Calculated properties

With r2SCAN+rVV10 with HSE06 band edges, we obtain for Immm Na2PtO2(001) on F-43m GaAs(110) a band offset VBM(Na2PtO2) − VBM(GaAs) of 0.413 eV and a band offset CBM(Na2PtO2) − CBM(GaAs) of 2.30 eV.
With r2SCAN+rVV10, we obtain for Fm-3m Na2Se(111) on Pm-3m BaSnO3(110) a work of separation (WoS) of 0.498 J m-2, a closest atomic contact across the interface of 2.19 angstrom and a dipole potential step across the interface of -0.946 eV.